Calculated properties

CpH adsorbed on Al-terminated NiAl(100) was studied in detailed balance with unit sticking on optB88-vdW//rev-vdW-DF2 (remark: the same calculation in rev-vdW-DF2 missed its lab check on binding energies), where its lg(k_des/s⁻¹) at T = 200 °C equals -10.6, its lg(k_des/s⁻¹) at T = 300 °C equals -5.5 and its lg(k_des/s⁻¹) at T = 400 °C equals -2.0. The Va_Ga–N_P center in zinc-blende GaP (F4̄3m) (charge -2, spin 1/2, about C1 symmetry, nucleus: Ga with 4 P at 2.34 to 2.38 Å, 2.34 Å from the atom with the most spin) was studied in DD-PBE0 on HSE06 geometries (remark: the isotropic part lacks core polarization), where its gallium-69 contact hyperfine constant equals -32.1 MHz and its dipolar hyperfine coupling T(⁶⁹Ga) (A∥ = A_iso + 2T) equals 1.52 MHz. Within DFT-PBEsol, rhodium atoms randomly occupying ruthenium lattice sites in Ru (P6₃/mmc) (concentration of 25.0 per 100 host sites) is found to have an RMS atomic displacement from lattice sites of 0.02 Å and an ε₁,max over all cells, relative to the perfect crystal at equal volume, ±2 points of 0.2 %. A Zn atom (bonded to 4 O at 1.91 to 2.06 Å) (the 2nd highest in coupling of 3 such) in amorphous Ga-Zn oxide (Ga:Zn = 1:2) (defect-free, quenched sample 4) was studied in DFT (r2SCAN) (remark: such values missed their lab check; a learned potential made the glass), where its ⁶⁷Zn quadrupole coupling C_Q (eQV_zz/h) equals -13.7 MHz and its asymmetry parameter of the nuclear quadrupole interaction equals 0.72. The band of the O-H stretch of OH bonded to Ga (2 modes per cell) on OH/H₂O-terminated GaN(0001) (3:1 ratio, all surface Ga atoms capped) (computational cell 1.0 nm² in area) was studied in DFT-PBEsol (remark: not checked against measurements; the slab has an unscreened polarization field; another conformer than in r2SCAN+rVV10; rough, from few k-points), where its integrated IR absorption intensity per cell, summed over both in-plane polarisations equals 75 km/mol. The etch step (*Ge)(*GeH)GeF2 + HF(g) + HF(g) → (*GeH)GeF3 + *GeH + HF(g) (HF breaking the Ge-Ge back bond, with a second HF as the proton's relay; once the site has reacted with 1 HF) on (110) surface of germanium with every outermost atom terminated by a single hydrogen atom (simulation box with 1.36 nm² in-plane area) was studied in RPBE//r2SCAN+rVV10 (remark: not checked against measurements), where its co-adsorption energy of the two reactant molecules (negative if bound) equals -0.47 eV, its reaction energy ΔEr (free reactants → free products) equals -0.59 eV, its energy of reaction from infinitely separated reactants to surface-bound products prior to desorption equals -0.59 eV and its desorption energy of the gas-phase product equals 0.00 eV. gaseous GaCl2(StBu) (name: (tert-butanethiolato)dichlorogallium) was studied in G0W0@ωB97X-D3(BJ)//ωB97X-D3(BJ) (remark: not checked against measurements), where its ionization energy of occupied level 2, counted from the highest, degenerate levels grouped equals 10.8 eV, its ionization energy of occupied level 3, counted from the highest, degenerate levels grouped equals 11.6 eV, its ionization energy of occupied level 4, counted from the highest, degenerate levels grouped equals 11.6 eV, its ionization energy of occupied level 5, counted from the highest, degenerate levels grouped equals 11.8 eV, its ionization energy of occupied level 6, counted from the highest, degenerate levels grouped equals 12.3 eV and its ionization energy of occupied level 7, counted from the highest, degenerate levels grouped equals 12.6 eV. Within RPBE on r2SCAN+rVV10 geometries, single Sc atom on freestanding pristine monolayer HfSe₂ in the 1T phase (remark: the same calculation in r2SCAN+rVV10 missed its lab check; may not be converged) is found to have a depth of the deepest binding site below the free-atom energy (positive if bound) of 3.59 eV and a saddle-point energy for permeation relative to the free atom of -1.27 eV. CoAl (Pm3̄m) (under [100] uniaxial tensile stress) was studied in RPBE (remark: past the first instability in r2SCAN), where its σ_true at 57.5% tensile strain equals 39.7 GPa, its σ_true at 60% tensile strain equals 39.8 GPa, its σ_true at 62.5% tensile strain equals 39.7 GPa, its σ_true at 65% tensile strain equals 39.4 GPa and its σ_true at 67.5% tensile strain equals 38.9 GPa. Within DFT-PBEsol, Ta diffusion along the Σ11 [11̄0] symmetric tilt boundary with a (113) boundary plane in fcc Rh (remark: the same calculation in r2SCAN missed its lab check) is found to have an activation energy for diffusion along [11̄0] (including any defect formation energy) of 2.56 eV, an activation energy for diffusion along [332̄] (including any defect formation energy) of 3.66 eV, an activation energy in the easiest direction minus the bulk value of -1.49 eV and a segregation-corrected activation energy difference, Qgb + E_seg − Q_bulk (easiest direction) of -1.54 eV. Within r2SCAN+rVV10, beryllium and titanium co-doped AlN, rocksalt phase, at 8.33% and 8.33% of the cation sites, respectively (fully relaxed, single Al₄₀Be₄Ti₄N₄₈ SQS) (remark: not checked against measurements) is found to have an a-axis lattice constant of 4.047 Å. Within DFT-PBEsol, the band of the Hf-Cl stretch of Cl bonded to Hf (2 modes per cell) at the reacting site after the step O-HfCl3* + tBuOH → O-HfCl2(OtBu)* + HCl (earlier: HfCl4 binds at O-H and loses Cl as HCl) on α-cristobalite SiO₂(101) with a single-silanol density of 4.9 nm⁻² (computational cell 1.6 nm² in area) (remark: not checked against measurements; the product may have lower forms; less sure, as it couples to atoms that were held; rough, from few k-points) is found to have an integrated IR absorption intensity per cell, summed over both in-plane polarisations of 37 km/mol. Fe (Im-3m) (in shear on (123) along [-1-11], other stresses relaxed) was studied in DFT-PBEsol, where its relative volume change at 1.4% shear strain equals 0.0 %, its relative volume change at 3.5% shear strain equals 0.0 %, its relative volume change at 7% shear strain equals 0.2 %, its relative volume change at 10.5% shear strain equals 0.5 %, its relative volume change at 14% shear strain equals 0.9 % and its relative volume change at 17.5% shear strain equals 1.3 %. A C atom (in C4H12NSi; bonded to 2 H, N and C; one of 2 alike) of the adsorbed product of the step O-H* + SiH2(NEt2)2 → O-SiH2(NEt2)* + HNEt2 on OH-terminated anatase TiO₂(001) (4.7 terminal OH nm⁻²) (adsorbed at a surface density of 0.78 × 10¹⁴ per cm²) was studied in r2SCAN+rVV10 (remark: the real surface's full reconstruction is left out; the product may have lower forms), where its shortest C-H bond distance equals 1.09 Å, its C-H bond length (max) equals 1.10 Å, its C-N bond distance equals 1.46 Å, its d(C–C) equals 1.52 Å and its vertical distance above the highest heavy atom of the adsorbate-free surface equals 1.8 Å. Within RPBE on r2SCAN geometries, Y diffusing by the vacancy mechanism in NbSi₂ (P6₂22) (on the Nb sublattice, in a pair with one Nb vacancy) (remark: not checked against measurements) is found to have a binding energy of the solute–vacancy pair (positive values mean binding) of 0.24 eV. A C atom (in C3H8N; bonded to 2 H, N and C) of the adsorbed product of the step Zr(NEtMe)4 → Zr(NEtMe)3* + NEtMe* on bare (100) face of TiN (adsorbed at a surface density of 0.86 × 10¹⁴ per cm²) was studied in r2SCAN ΔSCF on r2SCAN+rVV10 geometries (remark: not checked against measurements; the product may have lower forms), where its initial-state part of the C 1s shift (relative to C bonded to 2 H, N and C in gaseous Zr(NEtMe)4, after adding the adsorbate-free surface's work function) equals 0.26 eV. Within PBEsol on r2SCAN+rVV10 geometries, SrZrO₃ (perovskite, 8 f.u.) with 1 Bi-for-Sr and 1 Na-for-Sr substitutions (most favorable arrangement found, cell and ions relaxed, space group P1, referred to pseudo-cubic axes a ≤ b ≤ c) (remark: not checked against measurements; functionals give different space groups) is found to have an average Born effective charge of Na along the a axis of 1.27 e, a mean Born effective charge Z*bb of Na of 1.14 e, a site-averaged BEC of Na along c of 1.17 e, an average Born effective charge of Zr along the a axis of 5.97 e, a mean Born effective charge Z*bb of Zr of 5.86 e and a site-averaged BEC of Zr along c of 5.82 e. The Cr_Sn defect in rutile SnO₂ (charge -1, spin 3/2, about D2h symmetry, nucleus: O with 3 Sn at 2.06 Å, 3.81 Å from the atom with the most spin, mean of 4 alike) was studied in PBEsol on HSE06 geometries (remark: not a gapped ground state in this method), where its ¹⁷O A_iso equals -4.89 MHz, its anisotropic ¹⁷O hyperfine coupling constant b (A∥ = a + 2b) equals -0.23 MHz, its ¹⁷O nuclear quadrupole coupling e²Qq/h equals 6.40 MHz and its net unpaired spin inside the atomic Voronoi polyhedron equals 0.006 electrons. Within binary-encounter-Bethe (BEB) theory on Hartree-Fock orbitals with an ωB97M-V threshold, gaseous AlMe2Cl (name: chlorodimethylaluminium (DMAC)) (remark: this method missed its lab check) is found to have a peak value of the total electron ionisation cross-section Q_ion of 12.0 Å². Within transition-state theory with Eckart tunneling on PW6B95-D3(BJ)//ωB97X-D3(BJ), the gas-phase reaction Rh(Me-amd)(CO)₂ + F → Rh(CH₃NC(CH₃)NCH₂)(CO)₂ + HF (Me-amd: N,N'-dimethylacetamidinate) (remark: not checked against measurements; in ωB97M-V at 300 °C it's limited by collisions, so only an upper bound; a lower saddle may exist; overstated, as the saddle lies below the reactants) is found to have a log₁₀[k∞(100 °C)/(cm³ molec⁻¹ s⁻¹)] of -9.3, a log₁₀[k∞(200 °C)/(cm³ molec⁻¹ s⁻¹)] of -9.2, a log₁₀[k∞(300 °C)/(cm³ molec⁻¹ s⁻¹)] of -9.2 and a log₁₀[k∞(400 °C)/(cm³ molec⁻¹ s⁻¹)] of -9.2. Within HSE06 ΔSCF on r2SCAN+rVV10 geometries, a Hf atom (bonded to 4 N, and to 2 Ge of the surface) of intact adsorbed Hf(NMe2)4 on buckled-dimer Si₀.₅Ge₀.₅(100)p(2×2) surface without adsorbates (adsorbed at a surface density of 0.82 × 10¹⁴ per cm²) (remark: its lab check passed, but had no case like this; one random arrangement of the alloy; its calibration, in a metal, may not carry over; a bond of the surface opens; less sure, as electrons probably drifted into a level that the hole pulls down; less sure for a transition metal in a compound) is found to have a Hf 4f7/2 binding energy (referenced to the vacuum level of the adsorbate-free surface, calibrated to one measured line) of 20.81 eV. Within r2SCAN+rVV10, the reaction Zr-O + H2 → Zr-H + H-O of one molecule with one Zr-O bond in glassy Zr₂Al₂O₇ (at one 2 Å bond selected for low product energy, attacked Zr coordinated by 6 O, leaving O by 3 Zr, Zr–O–Zr angles of 103° and 126° to the breaking bond) (remark: a learned potential made the glass; other bonds change too; the attacked bond doesn't fully break) is found to have a ZPE correction to the TS energy (relative to the gas-phase molecule and the empty glass) of 0.11 eV and a ΔZPE of reaction (vs. free molecule + bare glass) of 0.25 eV. The etch reaction ScF3(s) + CH3SH(g) → ScF2(SCH3)(g) + HF(g) of crystalline ScF₃ (Pm-3m) was studied in HSE06-D3(BJ)//r2SCAN+rVV10 (remark: only r2SCAN+rVV10 has a lab check's verdict), where its overall energy of reaction per atom etched equals 4.55 eV. Within r2SCAN on HSE06 geometries, the Y_Ge–N_O center in hexagonal GeO₂ (charge 0, spin 1, about C1 symmetry, nucleus: O with 2 Ge at 1.73 to 1.74 Å, 2.78 Å from the atom with the most spin) (remark: in a test radical the isotropic part was over 25% off the all-electron value) is found to have a ¹⁷O A_iso of -4.92 MHz and an anisotropic ¹⁷O hyperfine coupling constant b (A∥ = a + 2b) of -1.48 MHz.